Calculated properties

neutral Al atom interacting with a neutral Ru atom in vacuum, zero of energy at infinitely separated atoms, lowest electronic state obtained | scalar-relativistic LDA (remark: not checked against measurements) | interaction energy at a separation of 0.5 Å 1085.5 eV | interaction energy at a separation of 0.6 Å 613.0 eV | interaction energy at a separation of 0.7 Å 371.8 eV | interaction energy at a separation of 0.8 Å 233.1 eV | interaction energy at a separation of 0.9 Å 147.1 eV | interaction energy at a separation of 1 Å 91.49 eV
R3m-phase InGaZnO₄ doped on the In site at Si/(Si + In) = 25 at.% (3.1×10²¹ Si atoms/cm³), layered Ga/Zn ordering, periodically repeated neutral impurities, r2SCAN lattice of the pure host crystal, spin-orbit coupling not included | LAK on r2SCAN geometries (remark: not checked against measurements) | Fermi velocity relative to that of the undoped band, corrected for supercell zone folding 0.92 | spectral weight of the unfolded band at the Fermi surface 86 % | Si character of the band at the Fermi surface 2.0 % | pre-doping band weight on the replaced atom at EF 5.9 %